Simulation summary

r²SCAN+rVV10//rev-vdW-DF2 run on CH2 on Mo(110) with 2.9 preadsorbed (CH3)3CN per nm², slab area 1.75 × 10⁻¹⁴ cm² per cell (remark: the same calculation in rev-vdW-DF2 missed its lab check on clean surfaces; the clean surface's cell may differ in width) finished: change in adsorption energy from the clean surface (positive if weaker) = 0.17 eV
r²SCAN run on Zr at the coincidence interface of Rh(111) with O-terminated α-quartz SiO2(0001), most stable site, one solute atom per 0.81 nm², matched at 13:4 surface cells, rotated by 13.9°, SiO2 strained by -1.5% and -1.5% (remark: an idealized interface, with no sites tried inside the SiO2) finished: shortest Zr-O distance from the solute = 2.02 Å, shortest Zr-Rh distance from the solute = 2.45 Å, Bader charge of the Zr solute = 2.35 e, Voronoi volume of the Zr solute = 12.2 Å³
r²SCAN+rVV10//rev-vdW-DF2 run on HfCpCl adsorbed on Hf/N-terminated HfN(100) (remark: the same calculation in rev-vdW-DF2 missed its lab check) finished: formation energy (against Hf(s), CH4(g), HCl(g) and H2(g)) = 2.18 eV
PBEsol on r²SCAN geometries run on MoSi2 (I4/mmm), Nb on Si's site (remark: not checked against measurements; may not be converged with the cell's size) finished: solution energy (against bulk Nb and bulk Si) = 2.70 eV
r²SCAN run on H interstitial at the tetragonal-MoSi2(110)/Ti(0001) CSL interface, one solute atom per 0.71 nm², with Ti strained 2.8% and 2.5% to fit a 4:9 surface-cell match at 0.1° rotation (remark: this method missed its lab check; an idealized interface, with no sites tried inside the Ti; the conductor would break within itself first) finished: Rice-Wang change in the work of separation per solute atom (negative if embrittling) (solute on the Ti fracture surface) = -0.44 eV, change in the work of separation per area (solute on the Ti fracture surface) = -0.10 J/m²
PBEsol at r²SCAN's lattice run on C (Fd-3m), S on C's site next to S on C's site, charge +2, C3v symmetry finished: mean distance from S to 3 C neighbours (for the defect's S with the shorter distance to its nearest C) = 1.662 Å, mean distance from S to 3 C neighbours (for the defect's S with the longer distance to its nearest C) = 1.680 Å
rev-vdW-DF2 run on Al(CH3)/Ni2Al3(10-11) adlayer system with Al termination, slab area 1.21 × 10⁻¹⁴ cm² per cell (remark: at best metastable in rev-vdW-DF2; a forced packing, past saturation) finished: work function (11.6 per nm²) = 3.98 eV
r²SCAN+rVV10 run on dried amorphous SiO2, with strained, exposed Si and 1.4 free OH per nm², N atom (bonded to 2 C and Zr; one of 3 alike) of intact adsorbed Zr(NEtMe)4, coverage 0.69 per nm² (remark: one small patch, and a learned potential made the glass; the surface is metastable, as it has a lower form; at best metastable, as a reacted form is lower) finished: bond length N-C = 1.45 Å, bond length N-Zr = 2.06 Å, height above the adsorbate-free surface's top heavy atom = 2.0 Å
transition-state theory on r²SCAN+rVV10 with PBEsol's prefactor run on lone Na ad-atom on Rh(111) (remark: this method missed its lab check on barriers; the slab's magnetism may be an artefact; only a scale, as the barrier is under 3 kT) finished: rate per path of hopping in the easiest direction (25 °C) = 6.7e+11 s⁻¹, rate per path of hopping in the easiest direction (100 °C) = 7.4e+11 s⁻¹, rate per path of hopping in the easiest direction (250 °C) = 8.3e+11 s⁻¹, rate per path of hopping in the easiest direction (400 °C) = 8.8e+11 s⁻¹
ωB97X-D3(BJ) run on gaseous Hf(OMe)4(PMe3), name: tetramethoxo(trimethylphosphine)hafnium finished: zero-point energy = 7.637 eV
RPBE run on a single Pd adatom on Zr(0001) (remark: the same calculation in r2SCAN+rVV10 missed its lab check on metal adatoms; the program warned about an electronic state; the slab's magnetism may be an artefact) finished: adsorption energy from the free atom (negative if bound) = -4.345 eV
rev-vdW-DF2 run on clean Pd(111) single-crystal surface, ordered monolayer of the amine C10H6F17N (R-NH2 → RNH2*, R = 1H,1H,2H,2H-perfluorodecyl), coverage 3.05 molecules nm⁻², 1 per surface cell (remark: this kind of calculation missed its lab check; r2SCAN+rVV10's magnetism here may be an artefact; such tilts were far too large) finished: tilt of the tails from the surface normal = 46 degrees
harmonic transition-state theory on rev-vdW-DF2 run on scission of surface-bound HCOOH into surface-bound HCO and OH on Ir(111) predosed with Cl to 7.8 atoms/nm², slab area 1.03 × 10⁻¹⁴ cm² per cell (remark: this method missed its lab check on clean surfaces' barriers; the layer rearranges into a higher form than its reference, and a lower one may exist; the search may have missed a lower arrangement of the layer) finished: log10 of the forward rate constant in s⁻¹ (200 °C) = -0.5, log10 of the forward rate constant in s⁻¹ (300 °C) = 1.3, log10 of the forward rate constant in s⁻¹ (400 °C) = 2.6, log10 of the backward rate constant in s⁻¹ (300 °C, per site at unit coverages) = 8.2, log10 of the reaction probability per collision from the gas (300 °C, if the layer doesn't block it) = -11.9
optB88-vdW//rev-vdW-DF2 run on the reaction SiH2I2* → SiHI2* + H* on Si-terminated Mo3Si(110) precovered with 8.9 Cl per nm², 1.35 nm² cell (remark: not checked against measurements; it may split as it lands; the surface itself rearranges) finished: reaction energy (each species adsorbed separately) = 0.90 eV
r²SCAN+rVV10 run on MgZnSe2 (P-4m2, tetragonal), W substituting for Zn (W_Zn), chemically ordered alloy (remark: the spin is unsure) finished: unpaired electrons (charge +2) = 2, unpaired electrons (charge 0) = 4, unpaired electrons (charge -1) = 5, local moment on the W atom (charge +2, in its PAW sphere) = 1.59 μB, local moment on the W atom (charge 0, in its PAW sphere) = 2.92 μB, local moment on the W atom (charge -1, in its PAW sphere) = 3.39 μB
ωB97X-D3(BJ) run on the reactant complex of the gas-phase ligand exchange TiH2I2 + BH3 → TiH3I + BH2I, singlet finished: entropy at 298 K and 1 bar relative to the separated reactants = -150.6 J/(mol K), Ti-B distance (additional bond between the two reactants) = 2.10 Å, Ti-B Mayer bond order (additional bond between the two reactants) = 0.67, Ti-H distance (additional bond between the two reactants) = 1.94 Å, Ti-H Mayer bond order (additional bond between the two reactants) = 0.29, H-B distance (additional bond between the two reactants) = 1.26 Å
r²SCAN+rVV10 with HSE06 band edges run on Al2SbAs (P-4m2, tetragonal), Pb substituting for Al (Pb_Al), ordered compound, μ_i set to the pure elements (remark: not checked against measurements) finished: formation energy with Fermi level in mid gap = 1.43 eV, most stable charge with Fermi level in mid gap = 1 e
transition-state theory on RPBE//r²SCAN+rVV10 run on otherwise clean InP(111)A-2×2, reaction H2(g) + CH3* → H* + CH4(g) (exchange with a surface group; the molecule's H atom bonds to the surface group's C atom, and the rest of the molecule stays on the surface) at a surface In atom, a neighbouring P bears H, 1.80 nm² cell (remark: not checked against measurements) finished: log10 of the rate of crossing the barrier in s⁻¹ (from the gas at 1 Torr, per free site, 400 °C) = -7.5, log10 of the rate of crossing the barrier in s⁻¹ (from the gas at 1 Torr, per free site, 550 °C) = -5.6, log10 of the rate of crossing the barrier in s⁻¹ (from the gas at 1 Torr, per free site, 700 °C) = -4.2
r²SCAN run on interstitial C near the SiO2 interfaces with the +c and −c polar faces of 4H-SiC (interface model 3), a-SiO2/4H-SiC(000-1) (C face), interface 2, 0.6 Å into the a-SiO2, q = +2: 1 C + 1 O neighbours, q = -2: 1 C + 1 H + 1 O + 1 Si neighbours (remark: one site in one model; a metastable level in HSE06; includes a wider rearrangement of the stack; the defect moves or rebonds away from this site; a charge may be bound only by the small cell; the same calculation in HSE06 missed its lab check) finished: transition level above valence band of 4H-SiC (-1/-2) = 2.53 eV
r²SCAN-D4//ωB97X-D3(BJ) run on gas-phase dissociation Te(NH2)(NHtBu) → Te(NHtBu) + NH2 (remark: not checked against measurements) finished: bond dissociation energy at 0 K = 2.05 eV
r²SCAN+rVV10 run on cation–anion codoped Pca2₁ ZrO2 (La on 6.25% of cation sites, F on 3.12% of anion sites), relaxed lattice parameters and positions (zero stress), one Zr30La2O62F2 SQS, no configurational averaging finished: mean polar displacement of the anions from their fluorite sites = 0.273 Å
r²SCAN + harmonic transition-state theory run on TaSi2 (P6222, hexagonal), diffusion of interstitial N, slowest axis ∥ [001] (remark: not checked against measurements; a lower path may have been missed) finished: log10 of the diffusivity in m²/s (100 °C) = -21.7, log10 of the diffusivity in m²/s (400 °C) = -14.6, log10 of the diffusivity in m²/s (800 °C) = -11.4, activation energy of diffusion (Arrhenius slope at 400 °C) = 1.17 eV, log10 of the diffusion prefactor D0 in m²/s (400 °C) = -5.9
r²SCAN run on Ga-Zn-O in the amorphous phase (Ga:Zn at. ratio 1:1), O atom (bonded to 2 Ga and 2 Zn; 3.73 Å from the defect) at interstitial H (charge +1; as a hydroxyl; nearest metals Ga at 2.4 Å, Zn at 2.6 Å, Ga at 3.2 Å, Zn at 3.4 Å and Zn at 3.6 Å) (remark: such values missed their lab check; a learned potential made the glass; includes a lasting rearrangement of the glass) finished: quadrupole coupling C_Q of ¹⁷O = 3.13 MHz, field-gradient asymmetry η = 0.20
HSE06 on r²SCAN geometries run on Br-doped InGaZnO4 (R3m, 2.78% of O sites substituted, 1.4×10²¹ cm⁻³), Ga and Zn each in their own layers, supercell of neutral dopants, m dopant site with 1 Ga and 3 Zn nearest neighbors, lattice constants from undoped r2SCAN, SOC not included (remark: not checked against measurements) finished: Fermi level above the conduction band edge (undoped host with as many electrons in jellium) = 1.374 eV